An Al_Hf-W_Hf pair in monoclinic hafnia (charge -2, spin 3/2, about C1 symmetry, nucleus: Hf with 7 O at 2.03 to 2.27 Å, 3.12 Å from the atom with the most spin) was studied in PBEsol on HSE06 geometries (remark: hardly checked against measurements for such a metal; the isotropic part lacks core polarization), where its A_iso(¹⁷⁷Hf) equals 8.73 MHz and its ¹⁷⁷Hf anisotropic hyperfine parameter b (A∥ = a + 2b) equals 0.24 MHz.